Calculated properties

crystal & system & method & remark & result \\
\hline
amorphous In-Ga-Zn-O (In:Ga:Zn = 10:1:1) & In atom (neighbours O at 2.14, 2.25, 2.25, 2.41 and 2.57 Å; H at 1.75 Å; nearest metal Zn at 3.06 Å; 1.75 Å from the defect) at an O vacancy holding one H (charge -1; as H on metal; the missing O was bonded to 4 In; nearest metals In at 2.0 Å, In at 2.5 Å, In at 2.5 Å, Ga at 2.7 Å and In at 3.2 Å) & r²SCAN ΔSCF & not checked against measurements; a learned potential made the glass; it may ionize in a larger cell; metals trap two of the electrons, and in HSE06 such forms are almost never as stable as charge +1; includes a lasting rearrangement of the glass; without the cell's charged background, about 0.2 eV higher per unit of positive charge & In 3d core-level binding energy shift relative to the In average in the defect-free film 0.12 eV \\
diamond-cubic germanium & $\mathrm{In_{Ge}}$–$\mathrm{Bi_{Ge}}$ pair, at the measured lattice, charge 0, atom: In with 3 Ge at 2.53 to 2.54 Å and 1 Bi at 2.81 Å, part of the defect & PBEsol ΔSCF on r²SCAN geometries & such values missed their lab check, which had only other elements; one k-point can split like atoms by about 0.3 eV & In 3d core-level shift with respect to In_Ge in the -1 charge state 0.41 eV \\
amorphous In-Ga oxide (In:Ga = 1:5) & metal with a share of the trapped electrons at an O vacancy (charge 0) & r²SCAN ΔSCF & not checked against measurements; a learned potential made the glass; some sites include a lasting rearrangement of the glass & In 3d core-level shift (CLS) averaged over 11 In sites and referenced to the mean In binding energy in the defect-free film -0.34 eV; min. ΔBE(In 3d) (11 In sites, vs. mean In BE of the defect-free film) -0.68 eV; E$_b$(In 3d, highest of 11 In sites) − E$_b$(In 3d, defect-free film mean) 0.02 eV; 1σ spread of the In 3d core-level binding-energy shift over 11 sites where that atom is In 0.24 eV; mean In 3d core-level binding-energy shift over the 7 sites bonded to 4 O (relative to the In mean in the defect-free film) -0.33 eV; mean In 3d core-level binding-energy shift over the 3 sites bonded to 5 O (relative to the In mean in the defect-free film) -0.49 eV \\
amorphous Al2O3 on amorphous In3GaZn2O8 & In atom (bonded to 5 O at 2.06 to 2.34 Å; 5.3 Å from the defect's centre; 7.0 Å into the amorphous In3GaZn2O8 from the other interface) at an O vacancy with added N (charge +4; spin moment 1 μB; 6.9 Å into the amorphous In3GaZn2O8 from the interface) in a stack & HSE06 ΔSCF & atoms' shifts narrowly missed their lab check; one small model of the interface; the mean of any spin-split line; includes a wider rearrangement of the stack; an unsure alignment; atoms move off their sites & ΔBE(In 3d) vs. the interior mean of defect-free amorphous In$_3$GaZn$_2$O$_8$ 0.60 eV \\
amorphous In-Ga oxide (In:Ga = 1:1) & In atom (with a share of the trapped electrons; neighbours O at 2.05, 2.10 and 2.13 Å; nearest metal In at 2.75 Å; 1.56 Å from the defect) at an O vacancy with one H 2.5 Å away (charge -1; as H on metal; the missing O was bonded to 3 In; the metals nearest to the vacant site are In at 1.6 Å, In at 1.9 Å, In at 2.2 Å, Ga at 3.2 Å and In at 3.5 Å) & HSE06 ΔSCF on r²SCAN geometries & not checked against measurements; a learned potential made the glass; metals trap two of the electrons, and in HSE06 such forms are almost never as stable as charge +1; without the cell's charged background, about 0.2 eV higher per unit of positive charge & In 3d core-level binding energy shift relative to the In average in the defect-free film -0.58 eV \\
amorphous In-Ga-Zn-O (In:Ga:Zn = 3:1:1) & In atom (neighbours O at 2.14, 2.17, 2.23, 2.26 and 2.35 Å; H at 1.85 Å; nearest metal Zn at 3.11 Å; 1.85 Å from the defect) at interstitial H (charge -1; as H on metal; nearest metals In at 1.8 Å, In at 2.0 Å, Ga at 3.2 Å, Zn at 3.3 Å and Ga at 3.5 Å) & r²SCAN ΔSCF & not checked against measurements; a learned potential made the glass; usually not the lowest form at this charge; without the cell's charged background, about 0.2 eV higher per unit of positive charge & In 3d core-level binding energy shift relative to the In average in the defect-free film -0.06 eV \\
amorphous In-Zn oxide (In:Zn = 1:3) & In atom (with a share of the trapped electrons; neighbours O at 2.12, 2.15, 2.17 and 2.33 Å; nearest metal In at 2.86 Å; 2.04 Å from the defect) at an O vacancy (charge 0; the missing O was bonded to 3 In and 1 Zn; nearest metals In at 1.8 Å, In at 2.0 Å, Zn at 2.5 Å, In at 2.7 Å and In at 3.5 Å) & r²SCAN ΔSCF & not checked against measurements; a learned potential made the glass; it may ionize in a larger cell & In 3d core-level binding energy shift relative to the In average in the defect-free film -0.21 eV \\
amorphous oxide of In and Ga in the atomic ratio 2:1 & In atom (with a share of the trapped electrons; neighbours O at 2.15, 2.26 and 2.31 Å; nearest metal Ga at 2.86 Å; 1.5 Å from the defect) at an O vacancy (charge 0; the missing O was bonded to 1 In and 2 Ga; nearest metals In at 1.5 Å, Ga at 1.9 Å, In at 3.2 Å, Ga at 3.2 Å and Ga at 3.4 Å) & HSE06 ΔSCF on r²SCAN geometries & not checked against measurements; a learned potential made the glass; includes a lasting rearrangement of the glass & In 3d core-level binding energy shift relative to the In average in the defect-free film -0.20 eV \\
amorphous In-Ga-Zn oxide (In:Ga:Zn = 1:2:1) & In atom (with a share of the trapped electrons; neighbours O at 2.14, 2.25, 2.35, 2.54 and 2.54 Å; nearest metal Ga at 2.70 Å; 3.58 Å from the defect) at interstitial H (charge -1; as a hydroxyl; nearest metals Zn at 2.5 Å, Zn at 2.5 Å, Ga at 2.6 Å, Ga at 2.6 Å and Ga at 2.9 Å) & LAK ΔSCF on r²SCAN geometries & not checked against measurements; a learned potential made the glass; metals trap two of the electrons, and in HSE06 such forms are almost never as stable as charge +1; includes a lasting rearrangement of the glass; without the cell's charged background, about 0.2 eV higher per unit of positive charge & In 3d core-level binding energy shift relative to the In average in the defect-free film -0.09 eV \\
amorphous In-Ga-Zn-O (In:Ga:Zn = 4:1:1) & In atom (with a share of the trapped electrons; neighbours O at 2.17, 2.19, 2.19 and 2.27 Å; nearest metal In at 2.99 Å; 1.89 Å from the defect) at an O vacancy with one H 2.9 Å away (charge -1; as H on metal; the missing O was bonded to 3 In and 1 Zn; the metals nearest to the vacant site are In at 1.9 Å, In at 2.1 Å, Zn at 2.2 Å, In at 2.2 Å and In at 3.6 Å) & LAK ΔSCF on r²SCAN geometries & not checked against measurements; a learned potential made the glass; it may ionize in a larger cell; metals trap two of the electrons, and in HSE06 such forms are almost never as stable as charge +1; without the cell's charged background, about 0.2 eV higher per unit of positive charge & In 3d core-level binding energy shift relative to the In average in the defect-free film -0.59 eV \\
amorphous In-Ga oxide (In:Ga = 3:1) & In atom (with a share of the trapped electrons; neighbours O at 2.07, 2.13, 2.15 and 2.45 Å; nearest metal In at 2.91 Å; 2.76 Å from the defect) at interstitial H (charge -1; as a hydroxyl; nearest metals Ga at 2.7 Å, Ga at 2.7 Å, In at 2.8 Å, In at 2.8 Å and Ga at 3.2 Å) & LAK ΔSCF on r²SCAN geometries & not checked against measurements; a learned potential made the glass; metals trap two of the electrons, and in HSE06 such forms are almost never as stable as charge +1; includes a lasting rearrangement of the glass; without the cell's charged background, about 0.2 eV higher per unit of positive charge & In 3d core-level binding energy shift relative to the In average in the defect-free film -0.33 eV \\
amorphous InGaZnO$_4$ quenched at 3 K/ps & metal atom (of those within 4 Å) whose 1s level changes most at an O vacancy (charge +2) & HSE06 ΔSCF on r²SCAN geometries & not checked against measurements; a learned potential made the glass; without the cell's charged background, about 0.2 eV higher per unit of positive charge; some sites include a lasting rearrangement of the glass & In 3d core-level shift (CLS) averaged over 15 In sites and referenced to the mean In binding energy in the defect-free film 0.34 eV; min. ΔBE(In 3d) (15 In sites, vs. mean In BE of the defect-free film) 0.01 eV; E$_b$(In 3d, highest of 15 In sites) − E$_b$(In 3d, defect-free film mean) 1.03 eV; mean In 3d core-level binding-energy shift over the 5 sites bonded to 4 O (relative to the In mean in the defect-free film) 0.46 eV; mean In 3d core-level binding-energy shift over the 7 sites bonded to 5 O (relative to the In mean in the defect-free film) 0.31 eV; mean In 3d core-level binding-energy shift over the 3 sites bonded to 6 O (relative to the In mean in the defect-free film) 0.23 eV \\
amorphous In-Ga-Zn-O (In:Ga:Zn = 2:1:2) & In atom (with a share of the trapped electrons; neighbours O at 2.11, 2.23, 2.24, 2.25 and 2.41 Å; nearest metal In at 2.93 Å; 1.97 Å from the defect) at an O vacancy (charge 0; the missing O was bonded to 2 In and 1 Ga; nearest metals In at 1.5 Å, In at 2.0 Å, Ga at 2.1 Å, Ga at 3.2 Å and Zn at 3.4 Å) & HSE06 ΔSCF on r²SCAN geometries & not checked against measurements; a learned potential made the glass & In 3d core-level binding energy shift relative to the In average in the defect-free film -0.51 eV \\
amorphous In-Ga-Zn oxide (In:Ga:Zn = 5:1:3) & In atom (neighbours O at 2.06, 2.06, 2.06, 2.09 and 2.25 Å; nearest metal Ga at 3.05 Å), defect-free, quenched sample 6 & r²SCAN ΔSCF & not checked against measurements; a learned potential made the glass & In 3d core-level binding energy shift relative to the In average in the defect-free film -0.10 eV \\
amorphous In-Ga-Zn-O (In:Ga:Zn = 3:1:2) & In atom (with a share of the trapped electrons; neighbours O at 2.18, 2.24 and 2.33 Å; nearest metal Zn at 3.04 Å; 1.95 Å from the defect) at an O vacancy holding one H (charge -1; as H on metal; the missing O was bonded to 3 In; nearest metals In at 1.9 Å, In at 2.2 Å, In at 2.2 Å, Zn at 3.5 Å and Zn at 3.5 Å) & LAK ΔSCF on r²SCAN geometries & not checked against measurements; a learned potential made the glass; it may ionize in a larger cell; metals trap two of the electrons, and in HSE06 such forms are almost never as stable as charge +1; includes a lasting rearrangement of the glass; without the cell's charged background, about 0.2 eV higher per unit of positive charge & In 3d core-level binding energy shift relative to the In average in the defect-free film -0.80 eV \\
amorphous oxide of In and Zn in the atomic ratio 1:1 & In atom (neighbours O at 2.08, 2.17, 2.22, 2.34 and 2.36 Å; H at 1.83 Å; nearest metal Zn at 2.91 Å; 1.83 Å from the defect) at interstitial H (charge -1; as H on metal; nearest metals In at 1.8 Å, In at 1.9 Å, Zn at 2.9 Å, Zn at 3.0 Å and Zn at 3.2 Å) & HSE06 ΔSCF on r²SCAN geometries & not checked against measurements; a learned potential made the glass; usually not the lowest form at this charge; without the cell's charged background, about 0.2 eV higher per unit of positive charge & In 3d core-level binding energy shift relative to the In average in the defect-free film -0.23 eV \\